First-principles data

## IrAg$_{2}$Ni (I4/mmm)
PET-OMat-S (machine-learned potential) results
C$_{44}$: 57.36 GPa
ν$_{H}$: 0.421

## CoIn$_{2}$ (Fm$\bar{3}$m)
DFT-r2SCAN results
remark: doubtful: a missing or small moment may come from starting with too little spin, or none
C$_{44}$: 36.75 GPa

## AgLiCdSiSe$_{4}$ (I$\bar{4}$)
PET-OMat-S (machine-learned potential) results
C$_{44}$: 18.38 GPa
ν$_{H}$: 0.317
longitudinal wave speed c$_{L}$ in a polycrystal: 3.623 km/s
transverse acoustic velocity v$_{T}$ in polycrystalline form: 1.876 km/s
θ$_{D}$ from elastic constants: 212.6 K

## Ca$_{2}$MgPd$_{4}$Ga$_{3}$ (P$\bar{4}$m2)
PET-OMat-S (machine-learned potential) results
C$_{44}$: 26.38 GPa
ν$_{H}$: 0.393
longitudinal wave speed c$_{L}$ in a polycrystal: 3.892 km/s
transverse acoustic velocity v$_{T}$ in polycrystalline form: 1.633 km/s
θ$_{D}$ from elastic constants: 203.8 K

## K$_{3}$SiH$_{7}$ (P4/mbm)
SevenNet-l3i5 (machine-learned potential) results
C$_{44}$: 7.99 GPa
ν$_{H}$: 0.180
longitudinal wave speed c$_{L}$ in a polycrystal: 3.307 km/s
transverse acoustic velocity v$_{T}$ in polycrystalline form: 2.065 km/s
θ$_{D}$ from elastic constants: 268.3 K

## W$_{3}$Mo$_{4}$ (I4/mmm)
DFT-r2SCAN results
C$_{44}$: 120.7 GPa
ν$_{H}$: 0.297
longitudinal wave speed c$_{L}$ in a polycrystal: 5.810 km/s
transverse acoustic velocity v$_{T}$ in polycrystalline form: 3.125 km/s
θ$_{D}$ from elastic constants: 414.4 K

## In$_{3}$GaBP$_{5}$ (R3m)
PET-OMat-S (machine-learned potential) results
C$_{44}$: 32.24 GPa
ν$_{H}$: 0.305
calculated Vickers hardness (empirical relation): 4.539 GPa
longitudinal wave speed c$_{L}$ in a polycrystal: 4.980 km/s
transverse acoustic velocity v$_{T}$ in polycrystalline form: 2.638 km/s
θ$_{D}$ from elastic constants: 311.9 K

## Hg$_{2}$CdSTe$_{2}$ (I$\bar{4}$m2)
PET-MAD-S 1.6 (machine-learned potential) results
C$_{44}$: 3.78 GPa
ν$_{H}$: 0.424
longitudinal wave speed c$_{L}$ in a polycrystal: 2.750 km/s
transverse acoustic velocity v$_{T}$ in polycrystalline form: 1.000 km/s
θ$_{D}$ from elastic constants: 106.4 K

## CuHf (Pm$\bar{3}$m)
DFT (LDA) results
C$_{44}$: 51.90 GPa
largest local magnetic moment (spin contribution): 0.000 μ_B
ν$_{H}$: 0.401
longitudinal wave speed c$_{L}$ in a polycrystal: 3.942 km/s
transverse acoustic velocity v$_{T}$ in polycrystalline form: 1.601 km/s
θ$_{D}$ from elastic constants: 215.1 K

## ilmenite CdSnO3 (R-3)
PET-MAD-S 1.6 (machine-learned potential) results
C$_{44}$: 36.18 GPa
ν$_{H}$: 0.353
longitudinal wave speed c$_{L}$ in a polycrystal: 5.535 km/s
transverse acoustic velocity v$_{T}$ in polycrystalline form: 2.641 km/s
θ$_{D}$ from elastic constants: 376.1 K
lab value: CdSnO3 (perovskite structure, Pnma): longitudinal speed of sound = 6.33 km/s (polycrystal), transverse speed of sound = 3.38 km/s (polycrystal)

## Fe$_{3}$Co$_{4}$ (R3)
EAM (force field) results
C$_{44}$: 40.85 GPa
ν$_{H}$: 0.365
longitudinal wave speed c$_{L}$ in a polycrystal: 4.994 km/s
transverse acoustic velocity v$_{T}$ in polycrystalline form: 2.303 km/s
θ$_{D}$ from elastic constants: 344.3 K

## NiWSb$_{2}$ (P6$_{3}$/mmc)
MACE-MPA-0 (machine-learned potential) results
C$_{44}$: 85.02 GPa
ν$_{H}$: 0.340
longitudinal wave speed c$_{L}$ in a polycrystal: 4.071 km/s
transverse acoustic velocity v$_{T}$ in polycrystalline form: 2.004 km/s
θ$_{D}$ from elastic constants: 250.3 K

## Sc$_{4}$Sb$_{2}$PTe (P4/mmm)
PET-OMAD-S (machine-learned potential) results
C$_{44}$: 29.23 GPa
ν$_{H}$: 0.257
longitudinal wave speed c$_{L}$ in a polycrystal: 5.110 km/s
transverse acoustic velocity v$_{T}$ in polycrystalline form: 2.921 km/s
θ$_{D}$ from elastic constants: 340.4 K

## Mg3Cd2HgSe6 (P3m1)
PET-OMat-S (machine-learned potential) results
C$_{44}$: 14.06 GPa
ν$_{H}$: 0.344
longitudinal wave speed c$_{L}$ in a polycrystal: 3.701 km/s
transverse acoustic velocity v$_{T}$ in polycrystalline form: 1.803 km/s
θ$_{D}$ from elastic constants: 197.3 K

## Ga$_{3}$PAs$_{2}$ (P$\bar{3}$m1)
PET-OMat-S (machine-learned potential) results
C$_{44}$: 27.81 GPa
ν$_{H}$: 0.358
longitudinal wave speed c$_{L}$ in a polycrystal: 4.285 km/s
transverse acoustic velocity v$_{T}$ in polycrystalline form: 2.016 km/s
θ$_{D}$ from elastic constants: 254.1 K

## CaBeAsH (P3m1)
SevenNet-0 (machine-learned potential) results
C$_{44}$: 33.25 GPa
ν$_{H}$: 0.281
longitudinal wave speed c$_{L}$ in a polycrystal: 5.724 km/s
transverse acoustic velocity v$_{T}$ in polycrystalline form: 3.159 km/s
θ$_{D}$ from elastic constants: 424.3 K

## SrTl$_{2}$P$_{2}$ (P6$_{3}$/mmc)
PET-OMAD-S+D3(BJ) (machine-learned potential) results
C$_{44}$: 9.84 GPa
ν$_{H}$: 0.331
longitudinal wave speed c$_{L}$ in a polycrystal: 3.275 km/s
transverse acoustic velocity v$_{T}$ in polycrystalline form: 1.646 km/s
θ$_{D}$ from elastic constants: 185.5 K

## Ga$_{2}$Al$_{4}$N$_{3}$As$_{3}$ (P3m1)
MACE-MPA-0 (machine-learned potential) results
C$_{44}$: 34.82 GPa
ν$_{H}$: 0.342
longitudinal wave speed c$_{L}$ in a polycrystal: 5.588 km/s
transverse acoustic velocity v$_{T}$ in polycrystalline form: 2.738 km/s
θ$_{D}$ from elastic constants: 359.5 K

## Sc$_{3}$CoCu$_{2}$ (P4/mmm)
PET-OMat-S (machine-learned potential) results
C$_{44}$: 50.02 GPa
ν$_{H}$: 0.318
longitudinal wave speed c$_{L}$ in a polycrystal: 5.280 km/s
transverse acoustic velocity v$_{T}$ in polycrystalline form: 2.730 km/s
θ$_{D}$ from elastic constants: 357.3 K

## NiAuAl$_{4}$ (P3m1)
EAM (force field) results
remark: doubtful: it relaxed to a cell whose proportions differ from the given one's by over 8%
C$_{44}$: 23.41 GPa
ν$_{H}$: 0.364
longitudinal wave speed c$_{L}$ in a polycrystal: 4.579 km/s
transverse acoustic velocity v$_{T}$ in polycrystalline form: 2.117 km/s
θ$_{D}$ from elastic constants: 281.8 K

## Nb$_{3}$Ta$_{2}$Mo$_{4}$ (P$\bar{3}$m1)
DFT-PBEsol results
C$_{44}$: 106.5 GPa
ν$_{H}$: 0.339
longitudinal wave speed c$_{L}$ in a polycrystal: 5.465 km/s
transverse acoustic velocity v$_{T}$ in polycrystalline form: 2.698 km/s
θ$_{D}$ from elastic constants: 354.8 K

## K$_{2}$NaBi (P6$_{3}$/mmc)
DFT (LDA) results
C$_{44}$: 8.58 GPa
ν$_{H}$: 0.237
longitudinal wave speed c$_{L}$ in a polycrystal: 2.965 km/s
transverse acoustic velocity v$_{T}$ in polycrystalline form: 1.740 km/s
θ$_{D}$ from elastic constants: 173.8 K

## Ir$_{8}$Pt (I4/mmm)
PET-OMat-S (machine-learned potential) results
C$_{44}$: 219.2 GPa
ν$_{H}$: 0.256
longitudinal wave speed c$_{L}$ in a polycrystal: 5.122 km/s
transverse acoustic velocity v$_{T}$ in polycrystalline form: 2.934 km/s
θ$_{D}$ from elastic constants: 396.8 K

## CaCu$_{3}$Si$_{2}$ (P6/mmm)
SevenNet-l3i5 (machine-learned potential) results
C$_{44}$: 45.98 GPa
ν$_{H}$: 0.329
longitudinal wave speed c$_{L}$ in a polycrystal: 5.375 km/s
transverse acoustic velocity v$_{T}$ in polycrystalline form: 2.712 km/s
θ$_{D}$ from elastic constants: 364.2 K